Computed values

* Ag(100)/LaP(100) stack, coincidence cell 2: r2SCAN+rVV10 minimum interfacial distance 2.96 Å, interfacial dipole 0.964 eV
* CoSi(100)/Zn₂SnO₄(001) [spinel (100)] stack: r2SCAN+rVV10 minimum interfacial distance 1.73 Å
* Im-3m Ta(100) on I-42d AgGaTe2(101): r2SCAN+rVV10 minimum interfacial distance 2.82 Å, interfacial dipole -0.771 eV
* hexagonal C(0001)/TbN(100) stack: r2SCAN+rVV10 minimum interfacial distance 3.31 Å, interfacial dipole 0.801 eV